PBEsol predicts that Mg4TeS3O16 in P-43m (remark: doubtful: the cell and its end members may not have kept one structure) has an excess enthalpy over a mechanical mixture of F$\bar{4}$3m MgSO$_4$ and F$\bar{4}$3m MgTeO$_4$ of 12.39 meV per atom.